Computed values

Task: estimate the r²SCAN molecular dynamics result for one impact of a neutral 25 eV He atom on Cl-Si(100)(2×1) with one Si-Cl bond on each dimer atom (impinging normally, impact parameters 1.91 Å (Si, 1.2 Å below the top) and 0.14 Å (Si, 2.5 Å below the top), slab 0 K) (remark: not checked against measurements; the pseudopotentials make the closest collision's repulsion too low; one trajectory, not a mean).
Answer: kinetic energy of the reflected He 15.20 eV and share of its energy that the reflected He keeps 60.8 %